DFT results

[r²SCAN] amorphous InGaZnO4 of low density (4.75 g/cm³), O atom (bonded to 4 Zn; 2.94 Å from the defect) at an O vacancy (charge +2; the missing O was bonded to 1 In, 1 Ga and 1 Zn; nearest metals Zn at 2.0 Å, In at 2.3 Å, Ga at 2.9 Å, Zn at 3.2 Å and Ga at 3.3 Å) (remark: such values missed their lab check; a learned potential made the glass): nuclear quadrupole coupling constant C_Q of ¹⁷O = 2.66 MHz, asymmetry parameter of the nuclear quadrupole interaction = 0.51
[HSE06 on r2SCAN geometries] non-crystalline In-Ga oxide of metal composition In:Ga = 1:1, O atom (bonded to 1 In and 2 Ga; 2.81 Å from the defect) at an O vacancy (charge +2; the missing O was bonded to 2 In and 1 Ga; nearest metals In at 2.1 Å, In at 2.4 Å, Ga at 2.6 Å, Ga at 3.6 Å and In at 3.7 Å) (remark: such values missed their lab check; a learned potential made the glass; includes a lasting rearrangement of the glass): nuclear quadrupole coupling constant C_Q of ¹⁷O = 6.60 MHz
[r²SCAN] non-crystalline In–Ga–Zn oxide with [In]:[Ga]:[Zn] = 1:1:4, O atom (bonded to 2 Ga and 2 Zn; 3.33 Å from the defect) at interstitial H (charge +1; as a hydroxyl; nearest metals Zn at 2.4 Å, Ga at 2.5 Å, Zn at 2.7 Å, Zn at 2.7 Å and Zn at 2.7 Å) (remark: such values missed their lab check; a learned potential made the glass; includes a lasting rearrangement of the glass): nuclear quadrupole coupling constant C_Q of ¹⁷O = 2.50 MHz, asymmetry parameter of the nuclear quadrupole interaction = 0.72